First-principles data

BaNbO2N (P4/mmm)
functional: r2SCAN shifted to the HSE06 gap
long-wavelength limit of the optical refractive index n∞: 2.91
high-frequency dielectric constant: 8.48
refractive index at 589 nm: 3.08
zero-frequency electronic birefringence Δn(0): 1.039
double refraction for 589 nm light: 1.832
lowest photon energy with direct absorption coefficient α_dir ≥ 1 μm⁻¹: 1.24 eV